compound  case  functional  remark  harmonic wavenumber [cm-1]
a-SiO₂ (4.1 OH/nm²)  loss peak (mostly the bend of OH bonded to Mo and Si) in the infrared difference spectrum (after less before, reacting groups only, field normal to the surface, 20 cm-1 line width) of the step O-H* + O-MoOCl3* → (O)2MoOCl2* + HCl (earlier: MoOCl4 binds at O-H and loses Cl as HCl), A_cell = 1.5 nm²  r2SCAN+rVV10  such values missed their lab check in r2SCAN+rVV10; one small patch, and a learned potential made the glass; the product may have lower forms  1223